Calculated properties

LDA predicts that the Al5 As2 P2 Sb1(010) surface (Imm2) (film thickness 4.0 Å) has a computed minimum vertical band gap of 1.293 eV.

MACE-MPA-0 (machine-learned potential) predicts that Cd2 Mg2 Se1 Te3 (C2) has a B0 of 35 GPa.

PBEsol gives neutral nitrogen at an interstitial site in hexagonal pentatantalum trisilicide (supercell of 32 atoms, under tantalum-rich conditions) a ΔEf of -3.83 eV.

PBE gives the rubidium aluminate(010) surface (Pna2₁) (film thickness 8.0 Å) an ionization potential of 4.55 eV.

PBE+D3(BJ) predicts that a neutral missing gallium atom (site 1 of 2) in Al1 Ga2 In1 O6 (R3) (vs. pure elements, 40 atoms/cell) (remark: doubtful: it includes the strain energy of another functional's geometry) has a ΔEf of 8.84 eV.

MACE-MPA-0 (machine-learned potential) predicts that a cadmium dopant on a bismuth site in a sheet of Bi1 Sb1 Se4 Sn1 (1 out of 4) has a substitution energy E_sub of -0.06 eV.

PBE+D3(BJ) gives a sheet of ZrSeTe (P3m1) (1 layer) a DOS near EF (about ±0.2 eV) of 0.265 states/eV per atom.

LDA predicts that the chalcopyrite copper gallium selenide(110) surface (film thickness 4.0 Å) has an E_vac − E_CBM of 3.78 eV. Measurements on CuGaSe2 (I-42d) find an electron affinity of 4 eV.

PBEsol gives a selenium dopant on a nitrogen site (site 4 of 5) in C1 N5 Nb3 Ta3 (P4mm) (5% Se substitution) a DOS near EF (about ±0.4 eV) of 0.351 states/eV per atom.

PBE gives the Al3 Ga2(010) surface (C2/m) (film thickness 10.3 Å) a surface formation energy of 0.76 J m-2.

PBEsol predicts that Al3 Co1 Ti2 (Pmm2) has a DOS near EF (about ±0.4 eV) of 0.798 states/eV per atom, a spin polarisation near the Fermi level of -0.12 % and a maximum atom-resolved spin moment of 0.346 μ_B.

LDA predicts that a neutral B interstitial in Pt (Fm-3m) (27-atom cell, from the pure elements) (remark: doubtful: it includes the strain energy of another functional's geometry) has a ΔEf of -0.37 eV.

r2SCAN gives the hexagonal diamond silicon(11-20) surface (d_slab = 11.5 Å, hydrogen termination) an ionization potential of 4.78 eV.

HSEsol predicts that As3 Nb4 P1 (C2) has a computed energy gap of 0.00 eV.

PET-OMat-S+D3(BJ) (machine-learned potential) predicts that Ga4AlSb5 (R3m) has a G_VRH of 29.65 GPa, a polycrystalline Young's modulus (Hill) of 74.11 GPa, a c11 of 94.42 GPa, a c12 of 29.67 GPa, a c13 of 23.71 GPa and a c33 of 101.0 GPa.

PBEsol predicts that a neutral In vacancy in chalcopyrite CuInSe2 (I-42d) (32-atom cell, from the pure elements) has a ΔEf of 2.33 eV.